Simulation summary

At the r2SCAN+rVV10//rev-vdW-DF2 level, Al(N(CH3)3)* → Al* + N(CH3)3* on the Ir(111) surface (remark: the same calculation in rev-vdW-DF2 missed its lab check) shows a forward activation barrier from the adsorbed reactant of 1.53 eV.

According to HSE06-D3(BJ)//r2SCAN+rVV10, the reaction RuCpEt(CO)2 → Ru(C5H5)Et(CO)* + CO (RuCpEt(CO)2 = dicarbonyl(cyclopentadienyl)(ethyl)ruthenium) at a full inhibitor layer of acetic acid (bound by AcOH + OH* → C2H3O2* + H2O; 0.7 per nm²) on SiOCH model surface of methylated a-SiO2 (2.8 Si-CH3/nm², 1.4 OH/nm²) (lateral cell area: 1.45 nm²) (remark: not checked against measurements; from a constrained structure, not a true saddle; one patch of a glass that a learned potential made; the slab may have a lower form) has an energy of the transition state with respect to the separated reactants of 1.69 eV, a ΔE‡ (from the adsorbed state) of 2.35 eV and an increase in TS energy caused by the inhibitor, relative to the uninhibited surface, each at its best site of 0.28 eV.

At the PBEsol ΔSCF on r2SCAN+rVV10 geometries level, a C atom (bonded to 2 H, C and S) of intact adsorbed EtSH on pristine GaAs (110) facet (adsorbate coverage of 0.74 per nm²) (remark: its lab check passed, but had no case like this; less sure, as electrons probably drifted into a level that the hole pulls down) shows a C 1s core-electron binding energy (CEBE) from the adsorbate-free substrate's vacuum level on a scale anchored to one measured line of 290.70 eV.

According to r2SCAN+rVV10//rev-vdW-DF2, the reaction Ru(EtCp)2* → Ru(EtCp)* + (EtCp)* on Ru(0001) precovered with 7.5 O per nm² (1.59 nm² cell) (remark: the same calculation in rev-vdW-DF2 missed its lab check on clean surfaces' barriers; DFT didn't follow the whole path) has a forward activation barrier from the adsorbed reactant of 1.83 eV and an apparent activation energy relative to the gas-phase reactant of 0.20 eV.